DFT results

According to hybrid DFT (HSE06), an extra iron atom in an interstitial position near the (001) Si/SiO₂ boundary (atomistic model 2) (depth 1.5 Å in Si (interface 1), bonded to 4 O in charge state +2 and to 6 Si in charge state -2) (remark: one site in one model; one charge is only metastable; includes a wider rearrangement of the stack; its rebonding leaves an atom further out short of a bond; the defect moves or rebonds away from this site; includes rebonding) has an E − Ev of Si for the vertical -2 → -1 transition of 1.40 eV, a reorganisation energy released in charge state -1 after vertical charge transition from -2 of 0.59 eV and a total mass-weighted displacement, -1/-2 of 16.8 amu^½ Å.
According to DFT (r2SCAN), an O atom (bonded to 1 In and 2 Ga; 2.75 Å from the defect) at an O vacancy holding two H (charge 0; as two H on metals; the missing O was bonded to 2 Ga and 1 Zn; nearest metals Ga at 1.7 Å, Zn at 2.6 Å, Ga at 2.6 Å, Ga at 3.1 Å and Ga at 3.1 Å) in a-InGaZnO (In:Ga:Zn = 1:2:1) (remark: such values missed their lab check; a learned potential made the glass; includes a lasting rearrangement of the glass) has a C_Q(¹⁷O) of 5.74 MHz and a ηQ of 0.45.
According to r²SCAN+rVV10, a vacuum-separated Hf₀.₅Zr₀.₅O₂ (112) slab containing 8 cation planes and constructed from the tetragonal structure (space group P42/nmc) (orientation referred to a 3.6 Å × 3.6 Å × 5.2 Å cell, cation planes alternately Hf and Zr, 1 surface O per 37 Å² on each face replaced with 2 F apiece) (remark: not checked against measurements; it may have no barrier to the lower form; only metastable; the k-mesh can miss a band edge) has a bulk-referenced EA on the higher-vacuum-level side of the slab of 4.28 eV and an EA (bulk band edge, lower-vacuum-level surface) of 4.06 eV.
At the DFT (PBEsol) level, the band of the bend of OH bonded to two Hf (the lower in wavenumber of 2 such; 3 modes per cell) at the reacting site before the step O-H* + TaCl5 → O-TaCl4* + HCl on hydroxylated (-111) face of monoclinic-phase HfO₂ with singly coordinated OH at 2.3 nm⁻² and bridging OH at 2.3 nm⁻² (computational cell 1.3 nm² in area) (remark: not checked against measurements) shows an IR intensity per cell with the field normal to the surface of 62 km/mol.